First-principles data

* F-terminated amorphous HfO₂ (6.7 F nm⁻²), reaction F* + MoO2Cl2 → MoO2FCl2* (bound by one of its O in the place of that F), in-plane cell area 1.19 nm²: ωB97M-V//r2SCAN+rVV10 (remark: r2SCAN+rVV10 missed its lab check on barriers; a lower path may exist; one patch of a glass that a learned potential made; the slab has a lower form) transition-state level, with the zero of energy at the separated reactants -0.23 eV